Compound & Space group & Functional & Net moment [μB per atom] \\
\hline
tetragonal BiIO & P4/nmm, #129 & rev-vdW-DF2 & 0.0 \\
BS & P$\bar{3}$m1, #164 & hybrid DFT (HSE06) & 0.0 \\